First-principles data

We ran DFT (r2SCAN) on a neutral vacancy on the calcium sublattice in CaY$_3$Ag$_4$ [P4/mmm] (32-atom supercell, referenced to the pure elements) and found that its formation energy E$_f$ is 2.16 eV.
When a neutral Se-on-Sb antisite (3-fold site) in KSb2Se4 [P-1] (28-atom cell, from the pure elements) is calculated with DFT (r2SCAN) (remark: doubtful: it includes the strain energy of another functional's geometry), the formation energy E$_f$ is 1.70 eV.
When a neutral Hf-on-V antisite in HfZrV4 [F-43m] (24-atom cell, from the pure elements) is calculated with DFT (r2SCAN), the formation energy E$_f$ is 0.58 eV.
We ran TM on neutral interstitial nitrogen in CaNi$_3$Si$_2$ [P6/mmm] (36-atom supercell, referenced to the pure elements) (remark: doubtful: it includes the strain energy of another functional's geometry) and found that its formation energy E$_f$ is 0.27 eV.